| Compound | Space group | Case | Functional | Remark | Result |
|---|---|---|---|---|---|
| MoP | P-6m2 | Ge on P's site | RPBE on r²SCAN geometries | not checked against measurements | solution energy of Ge relative to bulk Ge and bulk P 1.23 eV |
| zirconium | P63/mmc | Y_Zr | PBEsol on r²SCAN geometries | not checked against measurements | solution energy of Y relative to bulk Y 0.25 eV |
| SnO2 in non-crystalline form | - | one Kr atom, at one cell's lowest site, centred 2 Å from the nearest atom of the undisturbed glass, closest contact Kr to O 2.74 Å | PBE0-D3(BJ) on r²SCAN+rVV10 geometries | not checked against measurements; a learned potential made the glass; bonds of the glass change | solution energy E_sol (gas-phase reference, negative = bound) 2.09 eV |
| an extra Rh atom in amorphous Zn2SiO4 | - | charge +1, Fermi level at mid-gap, mean over cells' lowest sites | r²SCAN+rVV10 on r²SCAN geometries | not checked against measurements; a learned potential made the glass | solution energy relative to bulk Rh 1.54 eV; solution energy (atomic Rh reference) -4.25 eV |
| ruthenium aluminide | Pm-3m | Cd_Ru, rich limits set by the pure elements or spontaneous vacancies, ignoring other compounds | DFT (r2SCAN) | not checked against measurements | Cd impurity formation energy in the Ru-rich limit, referenced to bulk Cd 0.97 eV; Cd impurity formation energy in the Al-rich limit, referenced to bulk Cd -0.45 eV |
| Ta4N3 | I4/mmm | Os_N, vacancy-ordered rock-salt structure, the lowest of the inequivalent sites | RPBE on r²SCAN geometries | not checked against measurements | E_sol(Os) vs. bulk Os and N2 7.71 eV |
| Ti3SiC2 | P63/mmc | Cr on Ti's site, the lowest of the inequivalent sites | RPBE on r²SCAN geometries | not checked against measurements | solution energy of Cr relative to bulk Cr and bulk Ti 1.57 eV |
| zirconium carbide | Fm-3m | Ag_C | DFT (r2SCAN) | not checked against measurements | solution energy of Ag relative to bulk Ag and diamond 4.50 eV |
| HfB2 | P6/mmm | Ti on Hf's site | PBEsol on r²SCAN geometries | not checked against measurements; may not be converged with the cell's size | solution energy of Ti relative to bulk Ti and bulk Hf 0.13 eV |
| W2C | P-31m | Au on W's site | RPBE on r²SCAN geometries | not checked against measurements | solution energy of Au relative to bulk Au and bulk W 2.63 eV |
| Y interstitial in a-LaAlO3 | - | charge +2, Fermi level at mid-gap, mean over cells' lowest sites | r²SCAN+rVV10 on r²SCAN geometries | not checked against measurements; a learned potential made the glass; charge or spin leaves the guest in some cells | solution energy relative to bulk Y -3.37 eV; solution energy (atomic Y reference) -7.71 eV |
| amorphous La2Si2O7 | - | one triplet O2 molecule, at one cell's lowest site, centred 1.63 Å from the nearest atom of the undisturbed glass, closest contact O to O 2.64 Å | r²SCAN on r²SCAN+rVV10 geometries | not checked against measurements; a learned potential made the glass; bonds of the glass change; the search can miss sites where the gas takes an electron or reacts | solution energy E_sol (gas-phase reference, negative = bound) 0.76 eV |
| Nb4N3 | I4/mmm | Mn_N, the lowest of the inequivalent sites | DFT (r2SCAN) | not checked against measurements | E_sol(Mn) vs. bulk Mn and N2 6.58 eV |
| Ni interstitial in a-MgSiO3 | - | charge 0, mean over cells' lowest sites | DD-PBE0 on r²SCAN geometries | not checked against measurements; a learned potential made the glass; the glass settled further in some cells | solution energy (atomic Ni reference) -0.67 eV |
| vanadium nitride | P-6m2 | Ni_N, rich limits set by the pure elements or spontaneous vacancies, ignoring other compounds | DFT (r2SCAN) | not checked against measurements | Ni impurity formation energy in the V-rich limit, referenced to bulk Ni 5.16 eV; Ni impurity formation energy in the N-rich limit, referenced to bulk Ni 7.86 eV |
| one Y interstitial in carbon-doped oxide (SiCOH) with a methyl-to-Si ratio of 1/3 | - | charge +2, Fermi level at mid-gap, mean over cells' lowest sites | DFT (r2SCAN) | not checked against measurements; the glass is a bond-switching model | solution energy relative to bulk Y 0.48 eV; solution energy (atomic Y reference) -3.63 eV |